Computed values

PBE predicts that a 2D form of ordered W₀.₅Mo₀.₅Se₂ (uniaxially strained in-plane by +2.25%, normal to a shortest lattice vector) has a minimum optical phonon frequency ω_min at the Γ point (imaginary modes negative) of 96.34 cm^-1.
r²SCAN gives In₂AlSb₃ (Imm2) (cell parameters taken from Ga₂AlSb₃) a minimum optical phonon frequency ω_min at the Γ point (imaginary modes negative) of 30.13 cm^-1.
MACE-MPA-0 (machine-learned potential) predicts that HfMoCo₂Si₂ (Pmn2₁) has a minimum optical phonon frequency ω_min at the Γ point (imaginary modes negative) of 101.0 cm^-1.
PBE gives InGaB2N4 (P-42m) a minimum optical phonon frequency ω_min at the Γ point (imaginary modes negative) of 174.8 cm^-1 and an average ε_∞ of 6.506.
MACE-MPA-0 (machine-learned potential) gives Fe₃Mn₂Ni₇ (Pmmm) a minimum optical phonon frequency ω_min at the Γ point (imaginary modes negative) of 105.7 cm^-1.
LDA gives Bi2Te2Se (R-3m) a minimum optical phonon frequency ω_min at the Γ point (imaginary modes negative) of 42.94 cm^-1.
PBE gives HfVN2 (P4/mmm) (remark: doubtful) a minimum optical phonon frequency ω_min at the Γ point (imaginary modes negative) of 135.8 cm^-1.
PBE gives sodium lanthanum disulfide (R3̄m) (remark: doubtful) a minimum optical phonon frequency ω_min at the Γ point (imaginary modes negative) of 135.0 cm^-1.